First-principles data

Q: What does PBEsol give for Cd$_{3}$BeS$_{2}$Se$_{2}$ (R3m, #160)?
A: The mean electron mass is 0.12 m_e.

Task: estimate the HISS result for Zn$_{4}$SSe$_{2}$Te (C2/m, #12).
Answer: density of states within about 0.2 eV of the Fermi level 0.075 states/eV per atom

Task: estimate the r2SCAN result for SnO$_{2}$ (C2/m, #12).
Answer: highest zone-centre vibration of the computed cell 761.6 cm⁻¹

Q: What does r2SCAN+rVV10 give for Sn2BiNbO6 (R3)?
A: The lowest optical phonon at the zone centre (negative if imaginary) is 47.08 cm⁻¹.

Q: What does vdW-DF3-opt1 give for SiGe (Iba2, #45) (remark: doubtful: it includes the strain energy of another functional's geometry)?
A: The energy of formation is 0.15 eV/atom.

Q: What does PET-MAD-S 1.6 (machine-learned potential) give for PdSi (Pm$\bar{3}$m, #221) (remark: without LO-TO splitting)?
A: The top optical phonon is 171 cm-1.

Q: What does HSE06 give for GaInCa$_{2}$N$_{2}$ (P4mm, #99) (at 3 GPa)?
A: The volume is 16.5 Å³/atom.

Q: What does HSE06 give for Zn$_{4}$Cs$_{4}$AsP$_{3}$ (Imm2, #44)?
A: The highest zone-centre vibration of the computed cell is 324.5 cm⁻¹ and the energy of mixing from CsZnP and CsZnAs in the P63/mmc structure is 2.624 meV/atom.